Ga2BiSbS4 [P2, No. 3]
functional: PET-OMat-S (machine-learned potential)
remark: doubtful: the cell and its end members may not have kept one structure
alloy formation enthalpy from the P2/c parent compounds GaBiS2 and GaSbS2: -3.125 meV per atom